DFT results

formula	system	theory	remark	quadrupole coupling C_Q of ²H [MHz]	field-gradient asymmetry η
a-In–Ga–Zn–O with cation ratio In:Ga:Zn = 1:1:2	H atom (neighbours Zn at 1.61 Å (which has 3 O), Zn at 1.68 Å (3 O), In at 2.44 Å (4 O); nearest O at 2.87 and 2.92 Å) at an O vacancy holding two H (charge 0; as two H on metals; the missing O was bonded to 1 In, 1 Ga and 2 Zn; nearest metals In at 2.1 Å, Zn at 2.1 Å, Zn at 2.1 Å, Ga at 2.5 Å and Zn at 3.4 Å)	r2SCAN meta-GGA	such values missed their lab check, which had only other elements; a learned potential made the glass; the sign means little, as η is near 1	0.056	0.90
amorphous InGaZnO4 of low density (5.53 g/cm³)	H atom (neighbours In at 1.69 Å (which has 3 O); nearest O at 2.50 and 2.67 Å) at an O vacancy with one H 2.7 Å away (charge -1; as H on metal; the missing O was bonded to 2 In and 1 Zn; the metals nearest to the vacant site are Zn at 1.7 Å, In at 1.7 Å, In at 2.3 Å, Zn at 3.2 Å and In at 3.3 Å)	r2SCAN meta-GGA	such values missed their lab check, which had only other elements; a learned potential made the glass; metals trap two of the electrons, and in HSE06 such forms are almost never as stable as charge +1	0.069	0.04
amorphous-phase In2O3	H atom (of a hydroxyl; nearest O at 0.971 and 2.04 Å; its O has In at 2.24 Å (which has 5 O), In at 2.33 Å (6 O), In at 2.34 Å (6 O)) at interstitial H (charge -1; as a hydroxyl; nearest metals In at 2.5 Å, In at 2.6 Å, In at 2.6 Å, In at 2.7 Å and In at 3.0 Å)	LAK on r2SCAN geometries	such values missed their lab check, which had only other elements; a learned potential made the glass; it may ionize in a larger cell; metals trap two of the electrons, and in HSE06 such forms are almost never as stable as charge +1; includes a lasting rearrangement of the glass	0.283	0.03
amorphous In-Ga-Zn oxide (In:Ga:Zn = 1:2:1)	H atom (neighbours Ga at 1.60 Å (which has 4 O), In at 2.08 Å (5 O); nearest O at 2.51 and 2.54 Å) at interstitial H (charge -1; as H on metal; nearest metals Ga at 1.6 Å, In at 2.1 Å, Zn at 2.9 Å, Zn at 3.4 Å and Zn at 3.4 Å)	HSE06 on r2SCAN geometries	such values missed their lab check, which had only other elements; a learned potential made the glass; usually not the lowest form at this charge; includes a lasting rearrangement of the glass	0.091	0.07
Ga-Zn-O in the amorphous phase (Ga:Zn at. ratio 2:1)	H atom (neighbours Zn at 1.63 Å (which has 3 O), Ga at 1.76 Å (4 O); nearest O at 2.32 and 2.57 Å) at an O vacancy holding two H (charge +2; as one H on metal and a hydroxyl; the missing O was bonded to 2 Ga and 2 Zn; nearest metals Ga at 1.9 Å, Zn at 1.9 Å, Ga at 2.4 Å, Zn at 2.5 Å and Zn at 3.3 Å)	LAK on r2SCAN geometries	such values missed their lab check, which had only other elements; a learned potential made the glass	0.078	0.25
a-In–Ga–Zn–O with cation ratio In:Ga:Zn = 2:1:2	H atom (of a hydroxyl; nearest O at 0.979 and 1.86 Å; its O has In at 2.07 Å (which has 6 O), In at 2.17 Å (5 O)) at interstitial H (charge +1; as a hydroxyl; nearest metals In at 2.5 Å, In at 2.5 Å, In at 2.7 Å, Zn at 3.0 Å and In at 3.3 Å)	r2SCAN meta-GGA	such values missed their lab check, which had only other elements; a learned potential made the glass	0.248	0.05
a-In–Ga–Zn–O with cation ratio In:Ga:Zn = 5:1:3	H atom (of a hydroxyl; nearest O at 1.042 and 1.46 Å; its O has In at 2.12 Å (which has 5 O), In at 2.25 Å (6 O), In at 2.44 Å (6 O)) at interstitial H (charge +1; as a hydroxyl; nearest metals In at 2.6 Å, In at 2.6 Å, In at 2.7 Å, In at 2.7 Å and In at 2.8 Å)	r2SCAN meta-GGA	such values missed their lab check, which had only other elements; a learned potential made the glass	0.112	0.11
amorphous In-Ga-Zn oxide (In:Ga:Zn = 3:1:1)	H atom (of a hydroxyl; nearest O at 1.015 and 1.59 Å; its O has Ga at 1.93 Å (which has 4 O), Zn at 2.08 Å (5 O), In at 2.22 Å (6 O)) at interstitial H (charge -1; as a hydroxyl; nearest metals Ga at 2.4 Å, Zn at 2.5 Å, In at 2.6 Å, In at 2.8 Å and In at 2.9 Å)	LAK on r2SCAN geometries	such values missed their lab check, which had only other elements; a learned potential made the glass; it may ionize in a larger cell; metals trap two of the electrons, and in HSE06 such forms are almost never as stable as charge +1; includes a lasting rearrangement of the glass	0.156	0.08